Simulation summary

| Compound | Case | Method | Remark | Result |
|---|---|---|---|---|
| perovskite SrTiO3 with 1 Al for Ti and 1 Ta for Ti in 4 formula units | lowest arrangement found, stress-free, space group P4/m | r²SCAN+rVV10 | not checked against measurements | mean bond length of Ti 1.957 Å; shortest bond of Ti 1.933 Å; effective coordination number of Ti 6; largest displacement of Ti from its ideal site 0.00 Å; largest displacement of O from its ideal site 0.35 Å |
| α-PbO2-type TiO2 with 1 La for Ti and 1 Ta for Ti in 8 formula units | lowest arrangement found, stress-free, space group C2 | r²SCAN+rVV10 | not checked against measurements; the α-PbO2-type cell is partly reconstructed; the α-PbO2-type cell's phonons weren't tested | mean bond length of Ti 1.943 Å; effective coordination number of Ti 5.5; mean bond length of Ta 2.094 Å; effective coordination number of Ta 7.1; mean bond length of La 2.412 Å; effective coordination number of La 7.4 |
| anatase TiO₂ co-doped with 1 Be and 1 W on Ti sites per 8 formula units | lowest arrangement found, stress-free, space group P1 | r²SCAN+rVV10 | not checked against measurements | mean bond length of Ti 1.940 Å; effective coordination number of Ti 5.8; mean bond length of Be 1.574 Å; effective coordination number of Be 3; mean bond length of W 1.901 Å; effective coordination number of W 5.7 |
| TiO₂:Al (α-PbO₂ structure, 2 Al_Ti and 1 V_O in the 8-f.u. cell) | one quasi-random cell, stress-free, space group P1 | r²SCAN+rVV10 | not checked against measurements; the α-PbO2-type cell's phonons weren't tested | mean bond length of Ti 1.927 Å; effective coordination number of Ti 5.3; mean bond length of Al 1.839 Å; effective coordination number of Al 4.9 |
| anatase TiO₂:Si (1 Si_Ti per 8 f.u.) | (101) film at +2% biaxial strain, space group Cm | r²SCAN+rVV10 | not checked against measurements | mean bond length of Ti 1.951 Å; shortest bond of Ti 1.898 Å; effective coordination number of Ti 5.9; largest displacement of Ti from its ideal site 0.11 Å; mean bond length of Si 1.810 Å; shortest bond of Si 1.775 Å |
| rutile-phase TiO₂ doped substitutionally with 1 Al in place of Ti and interstitially with 1 Li per 16 formula units | lowest arrangement found, stress-free, space group Cm | r²SCAN+rVV10 | not checked against measurements; the rutile cell can't hold a distortion that may lower it | mean bond length of Ti 1.945 Å; shortest bond of Ti 1.810 Å; effective coordination number of Ti 5.7; largest displacement of Ti from its ideal site 0.28 Å; mean bond length of Al 1.912 Å; shortest bond of Al 1.904 Å |
| Si-doped rutile TiO₂ (1 Si replacing Ti in 8 formula units) | (101) film clamped to the lattice of MoO2, space group P1 | r²SCAN+rVV10 | not checked against measurements | mean bond length of Ti 1.939 Å; shortest bond of Ti 1.823 Å; effective coordination number of Ti 5.2; largest displacement of Ti from its ideal site 0.28 Å; mean bond length of Si 1.747 Å; shortest bond of Si 1.695 Å |
| anatase TiO₂ supercell of 8 formula units with 1 Ti replaced by Dy and 1 H added interstitially | lowest arrangement found, stress-free, space group P1 | r²SCAN+rVV10 | not checked against measurements | mean bond length of Ti 1.940 Å; shortest bond of Ti 1.842 Å; effective coordination number of Ti 5.7; largest displacement of Ti from its ideal site 0.27 Å; mean bond length of Dy 2.216 Å; shortest bond of Dy 2.127 Å |
| baddeleyite-type TiO2 with 2 Zr for Ti in 8 formula units | one quasi-random cell, stress-free, space group P1 | r²SCAN+rVV10 | not checked against measurements; the baddeleyite-type cell's phonons weren't tested | mean bond length of Ti 2.001 Å; effective coordination number of Ti 6.3; mean bond length of Zr 2.105 Å; effective coordination number of Zr 6.7 |
| Si-doped rutile TiO₂ (4 Si replacing Ti in 8 formula units) | one quasi-random cell, stress-free, space group Cm | r²SCAN+rVV10 | not checked against measurements | mean bond length of Ti 1.926 Å; shortest bond of Ti 1.858 Å; effective coordination number of Ti 5.8; largest displacement of Ti from its ideal site 0.21 Å; mean bond length of Si 1.797 Å; shortest bond of Si 1.748 Å |
| TiO₂:Pb,F (α-PbO₂ structure, 1 Pb_Ti and 2 F_O per cell of 8 f.u.) | lowest arrangement found, stress-free, space group P1 | r²SCAN+rVV10 | not checked against measurements; the α-PbO2-type cell is partly reconstructed; functionals give different forms of the α-PbO2-type cell; the α-PbO2-type cell's phonons weren't tested | mean bond length of Ti 1.911 Å; effective coordination number of Ti 4.9; mean bond length of Pb 2.374 Å; effective coordination number of Pb 5.7 |
| periodic (001) heterostructure of rutile-structured TiO₂ and GeO₂ | 1 and 1 cation planes in turn, stress-free, space group Cmmm | r²SCAN+rVV10 | not checked against measurements | mean bond length of Ti 1.944 Å; shortest bond of Ti 1.929 Å; effective coordination number of Ti 6; largest displacement of Ti from its ideal site 0.00 Å; mean bond length of Ge 1.899 Å; shortest bond of Ge 1.894 Å |
| Ga-doped rutile TiO₂ with 2 Ga replacing Ti and 1 O vacancy per 16 formula units | lowest arrangement found, stress-free, space group Cm | r²SCAN+rVV10 | not checked against measurements | mean bond length of Ti 1.943 Å; shortest bond of Ti 1.746 Å; effective coordination number of Ti 5.7; largest displacement of Ti from its ideal site 0.35 Å; mean bond length of Ga 1.938 Å; shortest bond of Ga 1.854 Å |
| 12-formula-unit anatase TiO₂ cell containing 2 Gd_Ti and 1 oxygen vacancy (V_O) | lowest arrangement found, stress-free, space group P1 | r²SCAN+rVV10 | not checked against measurements; the anatase cell is partly reconstructed | mean bond length of Ti 1.915 Å; shortest bond of Ti 1.798 Å; effective coordination number of Ti 5.1; largest displacement of Ti from its ideal site 0.67 Å; mean bond length of Gd 2.321 Å; shortest bond of Gd 2.192 Å |
| anatase phase of TiO₂ | (100) film at +1% biaxial strain, space group Imma | r²SCAN+rVV10 | not checked against measurements | mean bond length of Ti 1.950 Å; shortest bond of Ti 1.921 Å; effective coordination number of Ti 6; largest displacement of Ti from its ideal site 0.02 Å; largest displacement of O from its ideal site 0.01 Å |
| anatase TiO₂ co-doped with 2 Mg and 4 Ta on Ti sites per 12 formula units | lowest arrangement found, stress-free, space group P-1 | r²SCAN+rVV10 | not checked against measurements | mean bond length of Ti 1.952 Å; effective coordination number of Ti 5.9; mean bond length of Ta 1.970 Å; effective coordination number of Ta 5.9; mean bond length of Mg 2.043 Å; effective coordination number of Mg 5.9 |
| anatase TiO2 with 2 Ga for Ti and 1 W for Ti in 8 formula units | lowest arrangement found, stress-free, space group Cm | r²SCAN+rVV10 | not checked against measurements | mean bond length of Ti 1.943 Å; effective coordination number of Ti 5.8; mean bond length of Ga 1.968 Å; effective coordination number of Ga 5.9; mean bond length of W 1.906 Å; effective coordination number of W 5.9 |
| 12-formula-unit anatase TiO₂ cell containing 2 Er_Ti and 1 oxygen vacancy (V_O) | lowest arrangement found, stress-free, space group P1 | r²SCAN+rVV10 | not checked against measurements | mean bond length of Ti 1.923 Å; effective coordination number of Ti 5.4; mean bond length of Er 2.186 Å; effective coordination number of Er 5.8 |
| anatase TiO2 with 1 C for Ti in 8 formula units | stress-free, space group P1 | r²SCAN+rVV10 | not checked against measurements | mean bond length of Ti 1.916 Å; effective coordination number of Ti 5.2; mean bond length of C 1.284 Å; effective coordination number of C 3 |
| periodic (100) heterostructure of rutile-structured TiO₂ and HfO₂ | 2 and 2 cation planes in turn, stress-free, space group Pc | r²SCAN+rVV10 | not checked against measurements | mean bond length of Ti 1.939 Å; shortest bond of Ti 1.853 Å; effective coordination number of Ti 5.2; largest displacement of Ti from its ideal site 0.21 Å; mean bond length of Hf 2.070 Å; shortest bond of Hf 2.059 Å |
| anatase TiO₂ supercell of 8 formula units with 2 V substituting for Ti and 2 N for O | lowest arrangement found, stress-free, space group P21 | r²SCAN+rVV10 | not checked against measurements | mean bond length of Ti 1.944 Å; effective coordination number of Ti 5.8; mean bond length of V 1.814 Å; effective coordination number of V 4.3 |
| Ruddlesden-Popper Sr₄Ti₃O₁₀ in which La occupies 2 of the Sr sites and Al occupies 2 of the Ti sites in each 2-formula-unit cell | lowest arrangement found, stress-free, space group C2 | r²SCAN+rVV10 | not checked against measurements | mean bond length of Ti 1.944 Å; shortest bond of Ti 1.889 Å; effective coordination number of Ti 6; largest displacement of Ti from its ideal site 0.08 Å; largest displacement of O from its ideal site 0.13 Å |
| anatase TiO₂ supercell of 8 formula units with 1 Ti replaced by La and 1 H added interstitially | lowest arrangement found, stress-free, space group P1 | r²SCAN+rVV10 | not checked against measurements | mean bond length of Ti 1.940 Å; effective coordination number of Ti 5.7; mean bond length of La 2.354 Å; effective coordination number of La 5.7; mean bond length of H 0.977 Å; effective coordination number of H 1 |
| (Ba, F) co-doped anatase TiO₂ (1 Ba_Ti + 2 F_O in 16 f.u.) | lowest arrangement found, stress-free, space group P-4m2 | r²SCAN+rVV10 | not checked against measurements | mean bond length of Ti 1.937 Å; effective coordination number of Ti 5.7; mean bond length of Ba 2.522 Å; effective coordination number of Ba 6 |
| TiO₂:Zr (α-PbO₂ structure, 4 Zr_Ti in the 8-f.u. cell) | one quasi-random cell, stress-free, space group P1 | r²SCAN+rVV10 | not checked against measurements; the α-PbO2-type cell is partly reconstructed; the α-PbO2-type cell's phonons weren't tested | mean bond length of Ti 1.946 Å; effective coordination number of Ti 5.5; mean bond length of Zr 2.115 Å; effective coordination number of Zr 6.1 |
| anatase TiO₂ co-doped with 1 Sc and 1 V on Ti sites per 8 formula units | lowest arrangement found, stress-free, space group P-42m | r²SCAN+rVV10 | not checked against measurements | mean bond length of Ti 1.946 Å; effective coordination number of Ti 6; mean bond length of Sc 2.063 Å; effective coordination number of Sc 6; mean bond length of V 1.856 Å; effective coordination number of V 5.6 |
| anatase TiO₂ co-doped with 1 Er and 1 Ta on Ti sites per 8 formula units | lowest arrangement found, stress-free, space group P1 | r²SCAN+rVV10 | not checked against measurements | mean bond length of Ti 1.940 Å; shortest bond of Ti 1.802 Å; effective coordination number of Ti 5.7; largest displacement of Ti from its ideal site 0.27 Å; mean bond length of Er 2.186 Å; shortest bond of Er 2.116 Å |
| α-PbO2-type TiO2 with 1 Sc for Ti and 1 Ta for Ti in 8 formula units | lowest arrangement found, stress-free, space group C2 | r²SCAN+rVV10 | not checked against measurements; the α-PbO2-type cell's phonons weren't tested | mean bond length of Ti 1.938 Å; effective coordination number of Ti 5.5; mean bond length of Ta 1.980 Å; effective coordination number of Ta 5.7; mean bond length of Sc 2.084 Å; effective coordination number of Sc 5.9 |
| 24-formula-unit anatase TiO₂ cell containing 2 Y_Ti and 1 oxygen vacancy (V_O) | lowest arrangement found, stress-free, space group Pm | r²SCAN+rVV10 | not checked against measurements | mean bond length of Ti 1.938 Å; effective coordination number of Ti 5.7; mean bond length of Y 2.192 Å; effective coordination number of Y 5.7 |
| 24-formula-unit anatase TiO₂ cell containing 2 In_Ti and 1 oxygen vacancy (V_O) | lowest arrangement found, stress-free, space group Pmm2 | r²SCAN+rVV10 | not checked against measurements | mean bond length of Ti 1.938 Å; shortest bond of Ti 1.745 Å; effective coordination number of Ti 5.8; largest displacement of Ti from its ideal site 0.25 Å; mean bond length of In 2.122 Å; shortest bond of In 2.045 Å |
| (Ba, F) co-doped anatase TiO₂ (1 Ba_Ti + 2 F_O in 8 f.u.) | lowest arrangement found, stress-free, space group P-42m | r²SCAN+rVV10 | not checked against measurements | mean bond length of Ti 1.925 Å; effective coordination number of Ti 5.7; mean bond length of Ba 2.594 Å; effective coordination number of Ba 6 |
| anatase TiO2 with 1 B for Ti and 1 interstitial H in 8 formula units | lowest arrangement found, stress-free, space group P1 | r²SCAN+rVV10 | not checked against measurements | mean bond length of Ti 1.936 Å; shortest bond of Ti 1.790 Å; effective coordination number of Ti 5.6; largest displacement of Ti from its ideal site 0.16 Å; mean bond length of B 1.377 Å; shortest bond of B 1.352 Å |